When Cu2MoTe4 [I-42m, no. 121] is calculated with r2SCAN+rVV10 with independent particles and HSE06's gap, the high-frequency dielectric constant ε_∞ in the independent-particle approximation is 13.32, the polarization-dependent absorption edge shift is 0.41 eV and the optical absorption coefficient α at 589 nm is 45.87 per μm.
When K2O2 [Cmce] is calculated with r2SCAN with independent particles and HSE06's gap, the high-frequency dielectric constant ε_∞ in the independent-particle approximation is 2.45, the Abbe number V_d is 36.6, the polarization-dependent absorption edge shift is 0.22 eV and the optical absorption coefficient α at 589 nm is 0.00 per μm.
When Ba2HgAs2 [Ibam, no. 72] is calculated with an independent-particle absorption spectrum (r2SCAN+rVV10, shifted to HSE06's gap), the high-frequency dielectric constant ε_∞ in the independent-particle approximation is 10.53, the polarization-dependent absorption edge shift is 0.29 eV, the 1310 nm birefringence is 0.296, the n at 1310 nm is 3.43 and the theoretical absorption onset offset E_onset − E_g is 0.42 eV.
We ran r2SCAN with independent particles and HSE06's gap on Na3Br3(ClO2)2 [C2/m, no. 12] (gap: HSE06, wavelength: 589, thickness: 500) and found that its high-frequency dielectric constant ε_∞ in the independent-particle approximation is 3.45.
When Mg2Si [Fm-3m] is calculated with r2SCAN with independent particles and G0W0's gap, the high-frequency dielectric constant ε_∞ in the independent-particle approximation is 12.69 and the polarization-dependent absorption edge shift is 0.00 eV. In experiments on it, the electronic permittivity is 13.3.
When titanium(IV) oxybromide [Imm2, no. 44] is calculated with r2SCAN+rVV10 with independent particles and HSE06's gap, the high-frequency dielectric constant ε_∞ in the independent-particle approximation is 5.06, the polarization-dependent absorption edge shift is 0.11 eV, the photovoltaic efficiency limit for an absorber thickness of 500 nm is 6.4 % and the optical absorption coefficient α at 589 nm is 0.00 per μm.
We ran r2SCAN with independent particles and HSE06's gap on ordered Cs0.5Rb0.5Br3 [R-3m, no. 166] and found that its high-frequency dielectric constant ε_∞ in the independent-particle approximation is 4.06, its polarization-dependent absorption edge shift is 0.01 eV, its photovoltaic efficiency limit for an absorber thickness of 500 nm is 2.0 % and its optical absorption coefficient α at 589 nm is 0.00 per μm.
When Nb3Se5Br7 [P21/m, no. 11] is calculated with r2SCAN+rVV10 with independent particles and HSE06's gap, the high-frequency dielectric constant ε_∞ in the independent-particle approximation is 6.53, the photovoltaic efficiency limit for an absorber thickness of 500 nm is 11.2 % and the optical absorption coefficient α at 589 nm is 0.06 per μm.
When CaCdO2 [I41/amd, no. 141] is calculated with an independent-particle absorption spectrum (r2SCAN, shifted to HSE06's gap), the high-frequency dielectric constant ε_∞ in the independent-particle approximation is 4.10, the independent-particle birefringence Δn in the long-wavelength limit is 0.011, the n(0) (IPA) is 2.03, the polarization-dependent absorption edge shift is 0.09 eV and the theoretical absorption onset offset E_onset − E_g is 1.01 eV.
When Li4Mg2ON2 [P3m1, no. 156] is calculated with r2SCAN+rVV10 with independent particles and HSE06's gap, the high-frequency dielectric constant ε_∞ in the independent-particle approximation is 3.99, the polarization-dependent absorption edge shift is 1.17 eV, the photovoltaic efficiency limit for an absorber thickness of 500 nm is 12.9 % and the optical absorption coefficient α at 589 nm is 0.00 per μm.
When KBeAs [P63/mmc, no. 194] is calculated with an independent-particle absorption spectrum (r2SCAN, shifted to HSE06's gap), the high-frequency dielectric constant ε_∞ in the independent-particle approximation is 6.15, the polarization-dependent absorption edge shift is 0.27 eV and the theoretical absorption onset offset E_onset − E_g is 0.77 eV.
We ran r2SCAN+rVV10 with independent particles and HSE06's gap on Li2ThCl6 [P-31m, no. 162] (gap: HSE06, wavelength: 589, thickness: 500) and found that its high-frequency dielectric constant ε_∞ in the independent-particle approximation is 3.14.
When CuPt-ordered In0.5Ga0.5P [R3m, no. 160] is calculated with an independent-particle absorption spectrum (r2SCAN, shifted to HSE06's gap), the high-frequency dielectric constant ε_∞ in the independent-particle approximation is 9.09, the independent-particle birefringence Δn in the long-wavelength limit is 0.017, the n(0) (IPA) is 3.02, the polarization-dependent absorption edge shift is 0.18 eV and the theoretical absorption onset offset E_onset − E_g is 0.17 eV.
When LiCa3NbN4 [C2/c, no. 15] is calculated with r2SCAN with independent particles and HSE06's gap, the high-frequency dielectric constant ε_∞ in the independent-particle approximation is 5.09, the polarization-dependent absorption edge shift is 0.53 eV, the photovoltaic efficiency limit for an absorber thickness of 500 nm is 5.9 % and the optical absorption coefficient α at 589 nm is 0.00 per μm.
When CuGa5Ti2O12 [Pbam, no. 55] is calculated with r2SCAN with independent particles and HSE06's gap, the high-frequency dielectric constant ε_∞ in the independent-particle approximation is 4.23, the polarization-dependent absorption edge shift is 0.05 eV, the photovoltaic efficiency limit for an absorber thickness of 500 nm is 3.8 % and the optical absorption coefficient α at 589 nm is 0.00 per μm.
When GeAsTe3 [R-3, no. 148] is calculated with r2SCAN+rVV10 with independent particles and r2SCAN+rVV10's gap, the high-frequency dielectric constant ε_∞ in the independent-particle approximation is 22.97 and the polarization-dependent absorption edge shift is 0.06 eV.